Calculated properties

Compound  Symmetry  Method  Remark  Hole effective mass mh* harmonically averaged over directions [m_0]
NaInGeF6  #149  DFT (r2SCAN)  -  1.498
GaAl6BN8  F-43m  WC  doubtful  0.640